Simulation summary

hexagonal CuTaS₂ in #194 | r2SCAN | plasma frequency: 0.38 eV | rms Fermi velocity: 2.01 ×10⁵ m/s | resistivity times mean free path: 752 ×10⁻¹⁶ Ω m² | lowest plasma frequency: 0.35 eV | highest plasma frequency: 0.39 eV | resistivity times mean free path along best axis: 666 ×10⁻¹⁶ Ω m²
tetragonal BaMg₂Pb₂ in #129 | r2SCAN | resistivity times mean free path along worst axis: 487 ×10⁻¹⁶ Ω m²
tetragonal Ca₂In₈Bi in #123 | r2SCAN | width of hyperbolic range: 0.00 eV | mean interband ε2 from 800 to 2500 nm: 68
Ba2Ag4Bi3Sb in P-4m2 | r²SCAN+rVV10 | permittivity at 633 nm (ε1): 7.1 | permittivity at 633 nm (ε2): 15
Pt2GaSi in Pmmn | r2SCAN | electrons per atom (filled shells, Pt 5d): 8.9 | band centre from the Fermi level (filled shells, Pt 5d): -4.36 eV | electrons per atom (filled shells, Ga 4s): 1.3 | band centre from the Fermi level (filled shells, Ga 4s): -6.72 eV | electrons per atom (filled shells, Ga 4p): 2.0 | band centre from the Fermi level (filled shells, Ga 4p): -4.08 eV
hexagonal Zr₅Bi₃S in #193 | r2SCAN | width of hyperbolic range: 0.00 eV | mean interband ε2 from 800 to 2500 nm: 41
monoclinic Ba₅P₈ in #12 | r²SCAN+rVV10 | electron density of states mass: 0.85 m_e | effective density of conduction states at 300 K: 2e+19 per cm³ | distance to the next conduction band: 0.29 eV | hole mass: 0.88 m_e | hole density of states mass: 1.6 m_e | effective density of valence states at 300 K: 5.3e+19 per cm³
cubic SrEuAuSb in #216 | r²SCAN+rVV10 | mean Bader basin volume (Sr): 19.3 Å³ | mean Bader basin volume (Eu): 21.6 Å³ | mean Bader basin volume (Au): 34.0 Å³ | mean Bader basin volume (Sb): 41.0 Å³
tetragonal Ca₂Rh₅ZnP₂ in #127 | r2SCAN | mean Bader basin volume (Ca): 11.7 Å³ | mean Bader basin volume (Rh): 18.5 Å³ | mean Bader basin volume (Zn): 14.2 Å³ | mean Bader basin volume (P): 13.0 Å³
RhPtCu2 in R-3m | r2SCAN | mean spins with what they induce (Rh): 0.39 μB
CaCu2Au10 in Fmmm | r2SCAN | field gradient Vzz (Ca): -0.29 ×10²¹ V/m² | field gradient's asymmetry (Ca): 0.25 | quadrupole coupling size (Ca): 0.283 MHz | highest NQR line (Ca): 0.060 MHz | field gradient Vzz (Cu): 2.89 ×10²¹ V/m² | field gradient's asymmetry (Cu): 0.46
Na2CoO3 in C2/m | r²SCAN+U | field gradient Vzz (Co): -14.7 ×10²¹ V/m² | field gradient's asymmetry (Co): 0.20 | quadrupole coupling size (Co): 150 MHz | highest NQR line (Co): 31.9 MHz
triclinic C₁₃H₁₇ClN₂O in #2 | r²SCAN+rVV10 | quadrupole coupling size (Cl): 7.13 MHz | highest NQR line (Cl): 3.64 MHz
tetragonal Y₂Pt₃GeSi₄ in #115 | r2SCAN | states at the Fermi level per eV per atom of its element (Y 4d): 0.40 | states at the Fermi level per eV per atom of its element (Pt 5d): 0.14 | states at the Fermi level per eV per atom of its element (Ge 4s): 0.061 | states at the Fermi level per eV per atom of its element (Ge 4p): 0.12 | states at the Fermi level per eV per atom of its element (Si 3p): 0.22
orthorhombic Ca₂Zn₂Sn₃ in #63 | r2SCAN | states at the Fermi level: 0.26 per eV per atom
hexagonal Mg₃RhIn₃Ge₂ in #189 | r2SCAN | states at the Fermi level per eV per atom of its element (Rh 4d): 0.23 | states at the Fermi level per eV per atom of its element (In 5s): 0.054 | states at the Fermi level per eV per atom of its element (In 5p): 0.25 | states at the Fermi level per eV per atom of its element (Ge 4s): 0.019 | states at the Fermi level per eV per atom of its element (Ge 4p): 0.60
orthorhombic Ag₂SeBr₅ in #63 | r²SCAN+rVV10 | states at the Fermi level: 0.063 per eV per atom
rhombohedral Y₃RuO₆ in #148 | r²SCAN shifted to the HSE06 gap | theoretical onset above band gap: 0.18 eV | onset of direct absorption at 10 per μm: 4.52 eV | direct absorption at 589 nm: 0.00 per μm | efficiency of an ideal solar cell 0.5 μm thick by direct absorption: 11.0 %
hexagonal Zr₄GeC₂Sb in #187 | r2SCAN | interband ε2 (0.5 eV): 58 | interband ε2 (0.75 eV): 38 | interband ε2 (1 eV): 30 | interband ε2 (1.25 eV): 24 | interband ε2 (1.5 eV): 21 | interband ε2 (2 eV): 15
monoclinic La₆Pt₃C in #14 | r2SCAN | field gradient Vzz (C): -0.70 ×10²¹ V/m² | field gradient's asymmetry (C): 0.71
La6Mg22Al in Fm-3m | r2SCAN | field gradient Vzz (La): 11.6 ×10²¹ V/m² | field gradient's asymmetry (La): 0.00 | quadrupole coupling size (La): 57.8 MHz | highest NQR line (La): 12.4 MHz | field gradient Vzz (Al): 0.00 ×10²¹ V/m²
trigonal Zr₃TiC₂Se₂ in #156 | r2SCAN (remark: metallic, and in good metals electrons carry most of the heat) | bulk over shear modulus: 1.43 | longitudinal sound speed: 6.84 km/s | transverse sound speed: 4.11 km/s | mean sound speed: 4.55 km/s | Debye temperature: 540 K | minimum lattice thermal conductivity: 1.3 W/(m K)
rhombohedral BaAl₂As₂O₇ in #155 | r2SCAN | mean Bader basin volume (Ba): 26.0 Å³ | mean Bader basin volume (Al): 3.5 Å³ | mean Bader basin volume (As): 20.0 Å³ | mean Bader basin volume (O): 17.6 Å³
monoclinic ordered GeSe₀.₅S₁.₅ in #8 | r²SCAN+rVV10 shifted to the HSE06 gap | refractive index at 589 nm (at 5° from a): 2.20 | refractive index at 589 nm (nearly perpendicular to the ab plane): 2.30 | refractive index at 589 nm (along b): 2.55